{"compound": "tetragonal TiAlN2", "space_group": "I4_1/amd", "system": "migration of the carbon interstitial, in its equilibrium configuration C kicks out a host N atom and occupies its site", "method": "PBEsol on rescaled r2SCAN geometries", "remark": "not checked against measurements; by separate channels that join only at a higher energy", "migration barrier for diffusion within the (001) plane (without zero-point energy) [eV]": 1.99, "migration barrier for diffusion within the (001) plane (with zero-point energy from r2SCAN) [eV]": 1.94}